Simulation summary

CaTe, (110) slab, about 9 Å thick | vdW-DF-cx | ionization energy: 4.19 eV
In₂SeS (space group R3m, no. 160), isolated sheet, 2 layers | PBE+D3(BJ) (remark: doubtful) | ionization energy: 6.04 eV
BiSeCl (space group Pnma, no. 62), (010) facet, 6.2 Å film | PBEsol+D3(BJ) | ionization energy: 5.48 eV
Ga3TeSe2, sheet | rSCAN | ionization energy: 5.92 eV